{"compound": "Ag3SF", "space_group": "#161", "method": "r2SCAN", "volume [Å3/atom]": 18.4}
{"compound": "SrY2Te4", "space_group": "I-42d", "method": "DD-RSH-CAM with spin-orbit coupling", "calculated DD-RSH-CAM direct–fundamental gap difference Eg,dir − Eg [eV]": 0.00}
{"compound": "PdTa4", "space_group": "#69", "method": "r2SCAN", "bulk modulus B [GPa]": 206}
{"compound": "TiZr3Ba8Se2S14", "space_group": "#12", "method": "HSE06", "calculated direct band gap [eV]": 1.09, "calculated band gap with SOC [eV]": 1.08}
{"compound": "TcVSi4", "space_group": "#65", "system": "(131) slab", "method": "r2SCAN", "E_vac − EF [eV]": 4.54}
{"compound": "Zn2Bi2Sb4Te4Se3S4", "space_group": "#164", "method": "r²SCAN+rVV10", "volume [Å3/atom]": 27.6}
{"compound": "Ti2Cr2O7", "space_group": "#7", "method": "r²SCAN+U", "ρ_calc [g/cm3]": 4.59, "formation energy with respect to competing phases [meV/atom]": 15}
{"compound": "Ba3YIn2O4", "space_group": "P4/nmm", "method": "r2SCAN", "calculated band gap Eg [eV]": 0.00}
{"compound": "ScWRu2", "space_group": "Fm-3m", "system": "(221) surface", "method": "r2SCAN", "E_vac − EF [eV]": 3.90}
{"compound": "ZrSe", "space_group": "#109", "method": "r²SCAN+rVV10", "net magnetic moment μ [μ_B/atom]": 0.00}
{"compound": "WHf11Y12N24", "space_group": "#164", "method": "r2SCAN", "modulus of elasticity in shear [GPa]": 162, "modulus of elasticity in tension [GPa]": 391}
{"compound": "Al2GaSc3ZnO10", "space_group": "#10", "method": "r2SCAN", "modulus of elasticity in shear [GPa]": 86, "modulus of elasticity in tension [GPa]": 224}
{"compound": "Ga4Co", "space_group": "#166", "system": "(01-12) slab, ISPIN = 1", "method": "r2SCAN", "surface energy [J/m^2]": 1.06}
{"compound": "TaFeSn", "space_group": "F-43m", "system": "elements: metals", "method": "r2SCAN", "E_form of the lowest-energy stoichiometric antisite pair [eV]": 1.90}
{"compound": "Zr2Th4BeCl12", "space_group": "#2", "method": "HSE06", "calculated band gap Eg [eV]": 1.22}
{"compound": "V3Ca5O13", "space_group": "#176", "method": "r²SCAN+U", "ρ_calc [g/cm3]": 3.21, "formation energy with respect to competing phases [meV/atom]": 9}